Calculated properties

ClLi4N (R-3m, no. 166) by r2SCAN → electron DOS effective mass 0.95 m_0, effective density of states at the conduction band edge at 300 K 2.3e+19 cm^-3, energy separation to the next conduction band 2.86 eV, hole effective mass mp* 1.5 m_0, density-of-states mass md* for holes 4.4 m_0, valence band effective density of states Nv at 300 K 2.3e+20 cm^-3